First-principles data

Within r2SCAN+D3(BJ)-ATM, RuZrTi2N4 (space group P-6m2) is found to have a DOS near EF (about ±0.2 eV) of 0.717 states/eV per atom.
Within optB88-vdW, Cu3RuNi (space group Imm2) (+3.38% shear strain between [010] and [100]) is found to have a DOS near EF (about ±0.2 eV) of 0.896 states/eV per atom.
Within SCAN+rVV10, Ta6ZrRu (space group I4/mmm) is found to have a DOS near EF (about ±0.2 eV) of 0.938 states/eV per atom.
WTl2Br6 (space group Fm-3m) (-1% biaxial strain in the (111) plane) was studied in r2SCAN, where its DOS near EF (about ±0.2 eV) equals 1.105 states/eV per atom, its E(ε) − E(0) equals 0.713 meV per atom and its half-trace of the in-plane stress tensor (compression negative) equals -0.426 GPa.
Within mBEEF, Al5Sc4Mg (space group P4/mmm) is found to have a DOS near EF (about ±0.2 eV) of 0.480 states/eV per atom.
Within PBEsol+SOC, BiNiPd6 (space group P4/mmm) is found to have a DOS near EF (about ±0.2 eV) of 1.405 states/eV per atom, a maximum local spin moment of 0.668 μ_B and a maximum absolute local orbital moment of 0.090 μ_B.
Within HISS, Ti2Cu3 (space group I4/mmm) (+2.25% shear strain between [001] and [100]) is found to have a DOS near EF (about ±0.2 eV) of 0.374 states/eV per atom, a spin polarization P close to the Fermi level of -10.15 % and a maximum local spin moment of 0.795 μ_B.
Within PBEsol+SOC, Ir4MnNd2As3 (space group P-4m2) is found to have a DOS near EF (about ±0.2 eV) of 1.962 states/eV per atom, a maximum local spin moment of 2.949 μ_B and a maximum absolute local orbital moment of 2.798 μ_B.
Cr2ThGe2 (space group I4/mmm) (at 7.5 GPa) was studied in optB86b-vdW, where its DOS near EF (about ±0.2 eV) equals 0.806 states/eV per atom and its maximum local spin moment equals 2.217 μ_B.
BiAu2AgBa4 (space group R-3m) (on the lattice of Ca4AgAu2Bi) was studied in HSE06, where its DOS near EF (about ±0.2 eV) equals 0.402 states/eV per atom.
Cu8V (space group I4/mmm) (on the lattice of VRh8) was studied in WC, where its DOS near EF (about ±0.2 eV) equals 0.788 states/eV per atom, its spin polarization P close to the Fermi level equals 38.99 % and its maximum local spin moment equals 2.112 μ_B.
ScTe (scandium monotelluride) (space group P63/mmc) (+0.75% biaxial strain in the (10-10) plane) was studied in HISS (remark: doubtful: the k-mesh, or the interpolation on it, may be too coarse), where its DOS near EF (about ±0.2 eV) equals 0.442 states/eV per atom.
theta-dinickel silicide (space group P63/mmc) was studied in WC, where its DOS near EF (about ±0.2 eV) equals 0.554 states/eV per atom.
Within r2SCAN-L, CuIr4Ti (space group F-43m) is found to have a DOS near EF (about ±0.2 eV) of 1.211 states/eV per atom.
Ag5Ge (space group R32) was studied in optB88-vdW, where its DOS near EF (about ±0.2 eV) equals 0.295 states/eV per atom.
Within HSE06, Co2MoTi3Si3 (space group Amm2) (-1% biaxial strain in the (001) plane) is found to have a DOS near EF (about ±0.2 eV) of 0.363 states/eV per atom, an E(ε) − E(0) of 3.157 meV per atom and a half-trace of the in-plane stress tensor (compression negative) of -3.886 GPa.
Ru2Cr2Ti2ZrHf (space group P-4m2) was studied in PBEsol, where its DOS near EF (about ±0.2 eV) equals 1.011 states/eV per atom, its spin polarization P close to the Fermi level equals -58.68 %, its VRH shear modulus G equals 73.69 GPa, its modulus of elasticity (Hill average) equals 193.4 GPa, its elastic stiffness coefficient c11 equals 266.5 GPa and its elastic stiffness coefficient c12 equals 142.6 GPa.
Within LDA (VWN), CaCu (space group Pm-3m) (on the lattice of CaZn) is found to have a DOS near EF (about ±0.2 eV) of 0.825 states/eV per atom and an average vF of 5.598 10⁵ m/s.
Within PBEsol, Pb2Ba3Si2 (space group Immm) (on the lattice of Ba3Ge2Si2) is found to have a DOS near EF (about ±0.2 eV) of 0.640 states/eV per atom.
Pt2Au3 (space group R-3m) was studied in WC, where its DOS near EF (about ±0.2 eV) equals 0.467 states/eV per atom.
Cu3Co2Zr3 (space group P-62m) was studied in MS1, where its DOS near EF (about ±0.2 eV) equals 0.895 states/eV per atom.
Zn2Au2LaCd (space group P-3m1) (+2.25% uniaxial strain along [11-20]) was studied in mBEEF, where its DOS near EF (about ±0.2 eV) equals 0.508 states/eV per atom.
Within optB88-vdW, MoCu3 (space group Pm-3n) is found to have a DOS near EF (about ±0.2 eV) of 0.776 states/eV per atom, a spin polarization P close to the Fermi level of -25.77 % and a maximum local spin moment of 1.929 μ_B.
Within SOGGA, PtLaBa (space group P4/nmm) (on the lattice of BaCaPt) (remark: doubtful) is found to have a DOS near EF (about ±0.2 eV) of 1.070 states/eV per atom.
Ru4Ti3Sb (space group R-3m) (on the lattice of Sc3Ru4Sb) was studied in PBEsol, where its DOS near EF (about ±0.2 eV) equals 0.976 states/eV per atom.
PbAg2BaSi (space group I4mm) was studied in rSCAN, where its DOS near EF (about ±0.2 eV) equals 0.367 states/eV per atom.
Within TASK, ε-ditungsten carbide (+0.8% uniaxial strain along [0001]) is found to have a DOS near EF (about ±0.2 eV) of 0.526 states/eV per atom.
Within PBEsol, Ga5N4P (space group I-4m2) (on the lattice of Al5N4P) is found to have a DOS near EF (about ±0.2 eV) of 0.045 states/eV per atom.
Within PBEsol, CuAg5 (space group Cmmm) (-3% biaxial strain in the (001) plane) (remark: doubtful: the k-mesh, or the interpolation on it, may be too coarse) is found to have a DOS near EF (about ±0.2 eV) of 0.266 states/eV per atom.
Nb7Ti (space group P4/mmm) was studied in r2SCAN, where its DOS near EF (about ±0.2 eV) equals 1.581 states/eV per atom.
Within PBEsol, AlMo6Si (space group P4/mmm) (on the lattice of Fe6AlSi) is found to have a DOS near EF (about ±0.2 eV) of 0.645 states/eV per atom, an elastic stiffness coefficient c11 of 604.8 GPa, an elastic stiffness coefficient c12 of 643.3 GPa, an elastic stiffness coefficient c13 of 642.2 GPa, an elastic stiffness coefficient c33 of 605.3 GPa and an elastic stiffness coefficient c44 of 143.7 GPa.
Pb2GaAu2 (space group Cmc21) (-2.25% uniaxial strain along [100]) was studied in r2SCAN, where its DOS near EF (about ±0.2 eV) equals 0.280 states/eV per atom, its E(ε) − E(0) equals 2.122 meV per atom and its uniaxial normal stress (compression negative) equals -1.034 GPa.